Computed values

thermal Mo ALD on Mo(110) with Mo((CH3)3CN)2(N(CH3)2)2 as the precursor and then Al(CH3)3 as the co-reactant, doses: 10 Pa for 2 s then 100 Pa for 10 s, with 5 s purges / a mean-field microkinetic model on rev-vdW-DF2 (worse than guessing on published processes) (remark: this model missed its lab check; the model has no sink for the precursor's carbon, so any that stays limits growth; saturation is unsure, as dense layers rebuild the surface; no growth of Mo, with solid C favoured; that may be false, as this functional puts deposition too far uphill) / net Mo loading per cycle at T = 400 °C 0.00 atoms/nm²